1. orthorhombic Pb<sub>2</sub>O<sub>3</sub> in Cmcm, -1% uniaxial strain along [100]: DFT (PBEsol) distance from Pb to its farthest first-shell neighbor 2.877 angstrom, average lateral strain 0.233 %
2. Pb2SeSO6 in Pm, -1% biaxial strain in the (010) plane: DFT (PBEsol) distance from Pb to its farthest first-shell neighbor 3.007 angstrom, strain perpendicular to the (010) plane 0.721 %
3. monoclinic PbSi<sub>5</sub>Ge<sub>4</sub>C<sub>2</sub> in Cm, +0.5% biaxial strain in the (001) plane: DFT (r2SCAN) distance from Pb to its farthest first-shell neighbor 2.655 angstrom, strain perpendicular to the (001) plane -0.213 %
4. Mo6PbSe4S4 in P-1, +0.5% biaxial strain in the (001) plane: DFT (PBE) distance from Pb to its farthest first-shell neighbor 3.316 angstrom, strain perpendicular to the (001) plane -0.399 %
5. orthorhombic TiHfPb<sub>2</sub>O<sub>6</sub> in Pmm2, -1.6% biaxial strain in the (001) plane: DFT (PBE) distance from Pb to its farthest first-shell neighbor 2.889 angstrom, strain perpendicular to the (001) plane 4.025 %
6. orthorhombic PbCrO<sub>4</sub> in Cmmm: DFT (PBEsol) distance from Pb to its farthest first-shell neighbor 2.208 angstrom
7. orthorhombic Pb<sub>2</sub>MgSe<sub>2</sub>Te in Imm2, -1.5% biaxial strain in the (010) plane: DFT (PBEsol) distance from Pb to its farthest first-shell neighbor 3.197 angstrom, strain perpendicular to the (010) plane 0.347 %
8. orthorhombic CdPb<sub>3</sub>Te<sub>4</sub> in Imma: DFT (r2SCAN) distance from Pb to its farthest first-shell neighbor 3.402 angstrom